First-principles data

| Crystal | Symmetry | Case | Functional | Remark | E_step per period along the step [meV] | Step energy per unit length [meV/Å] |
|---|---|---|---|---|---|---|
| Rh | Fm-3m | step edge parallel to [1-12] between (110) terraces, no reconstruction, monolayer-high, from the (5 3 -1) vicinal surface with 4.4 Å wide terraces | LDA on rescaled PBEsol geometries | the same calculation in r2SCAN+rVV10 missed its lab check | 337 | 73.3 |